DFT results

4H-SiC, Sc at the Si position paired with interstitial C (Sc_Si–C_i), on the quasi-cubic site of Si, net spin 0 μB at charge +3 and 1 μB at charge +2 by HSE06 (remark: the same atoms are lower as another defect; one charge is never the lowest (negative U); an unsure charge correction; such values missed their lab check) → relaxation energy (charge +3, from the geometry of charge +2) 0.51 eV, Huang Rhys factor (charge +3, from the geometry of charge +2) 7.0, effective phonon energy (charge +3, along the +3/+2 configuration coordinate) 67 meV, relaxation energy (charge +2, from the geometry of charge +3) 0.51 eV, Huang Rhys factor (charge +2, from the geometry of charge +3) 7.0, effective phonon energy (charge +2, along the +3/+2 configuration coordinate) 68 meV
beta-Si3N4 (P6_3/m), C at the Si position paired with a N-site vacancy (C_Si–V_N), on the N site with 3 Si neighbours at a mean 1.74 Å, net spin 1 μB at charge -2 and 0 μB at charge -3, in a metastable form at charge -3 by r2SCAN (remark: the same atoms are lower as another defect; such values missed their lab check) → relaxation energy (charge -2, from the geometry of charge -3) 0.86 eV, Huang Rhys factor (charge -2, from the geometry of charge -3) 15, effective phonon energy (charge -2, along the -2/-3 configuration coordinate) 48 meV, relaxation energy (charge -3, from the geometry of charge -2) 0.64 eV, Huang Rhys factor (charge -3, from the geometry of charge -2) 12, effective phonon energy (charge -3, along the -2/-3 configuration coordinate) 42 meV
wurtzite AlN (P6_3mc), Sb at the N position (Sb_N), net spin 1 μB at charge +5 and 0 μB at charge +4, in a metastable form at charge +4 by HSE06 (remark: one charge is never the lowest (negative U); the spin is unsure; an unsure charge correction; such values missed their lab check) → relaxation energy (charge +5, from the geometry of charge +4) 1.18 eV, Huang Rhys factor (charge +5, from the geometry of charge +4) 47, effective phonon energy (charge +5, along the +5/+4 configuration coordinate) 22 meV, relaxation energy (charge +4, from the geometry of charge +5) 1.15 eV, Huang Rhys factor (charge +4, from the geometry of charge +5) 61, effective phonon energy (charge +4, along the +5/+4 configuration coordinate) 16 meV
sapphire (Al2O3), Au at the Al position (Au_Al), net spin 0 μB at charge +2 and 1 μB at charge +1 by DD-r2SCAN (remark: such values missed their lab check) → relaxation energy (charge +2, from the geometry of charge +1) 1.44 eV, Huang Rhys factor (charge +2, from the geometry of charge +1) 20, effective phonon energy (charge +2, along the +2/+1 configuration coordinate) 64 meV, relaxation energy (charge +1, from the geometry of charge +2) 1.57 eV, Huang Rhys factor (charge +1, from the geometry of charge +2) 23, effective phonon energy (charge +1, along the +2/+1 configuration coordinate) 60 meV